r²SCAN+rVV10 with HSE06 band edges gives cubic thorium dioxide (110) on a cubic magnesium selenide (100) substrate a VBO (film relative to the substrate) of -2.49 eV and a CBO (film relative to the substrate) of 1.01 eV.

r²SCAN+rVV10 with HSE06 band edges gives hexagonal tungsten disulfide (0001) on a hexagonal cadmium selenide (10$\bar{1}$0) substrate a VBO (film relative to the substrate) of 0.524 eV and a CBO (film relative to the substrate) of 0.570 eV.

r²SCAN+rVV10 with HSE06 band edges gives cubic strontium sulfide (100) on a tetragonal copper indium diselenide (110) substrate a VBO (film relative to the substrate) of -0.650 eV and a CBO (film relative to the substrate) of 2.02 eV.

r²SCAN+rVV10 predicts that Pnma ZrGe(001) on P63mc BeO(10-10) (remark: this method failed a lab check: work of separation) has a W$_{sep}$ of 0.690 J/m^2.